First-principles data

r2SCAN predicts that NiAlAs (space group F-43m) has a bare plasma frequency ω_pl of 3.70 eV, an rms band velocity at the Fermi level of 6.11 ×10⁵ m/s and a ρ_0 × λ of 23.8 ×10⁻¹⁶ Ω m².

r2SCAN predicts that dysprosium zinc germanide (Dy4Zn5Ge6) (space group Cmc21, No. 36) has a Ge 4p electron count per atom (filled states) of 3.5 and a DOS-weighted average of E − E_F over occupied Ge 4p states of -3.10 eV.